First-principles data

r²SCAN+U+rVV10 gives CuFe₂Cl₈ [C2/m] a Vzz at the Cu nucleus of 20.8 ×10²¹ V/m², a η of the EFG at Cu of 0.03, a size of the Cu NMR quadrupolar coupling CQ of 110 MHz, a highest ν_NQR(Cu) of 55.2 MHz, a Vzz at the Fe nucleus of -5.03 ×10²¹ V/m² and a η of the EFG at Fe of 0.18. DFT-r2SCAN gives Cu₂C₂N₃H₂Cl₂ [Imma] a Vzz at the Cl nucleus of 5.86 ×10²¹ V/m², a η of the EFG at Cl of 0.55, a size of the Cl NMR quadrupolar coupling CQ of 11.6 MHz and a highest ν_NQR(Cl) of 6.08 MHz. DFT-r2SCAN predicts that La₂Co₄Ge₃Sb [P4mm] has a Vzz at the Sb nucleus of 16.0 ×10²¹ V/m², a η of the EFG at Sb of 0.06, a size of the Sb NMR quadrupolar coupling CQ of 211 MHz and a highest ν_NQR(Sb) of 63.2 MHz. r²SCAN+rVV10 predicts that C₃₀H₂₂N₂S₆ [P1̄] has a Vzz at the N nucleus of -5.68 ×10²¹ V/m², a η of the EFG at N of 0.17, a size of the N NMR quadrupolar coupling CQ of 2.81 MHz and a highest ν_NQR(N) of 2.22 MHz.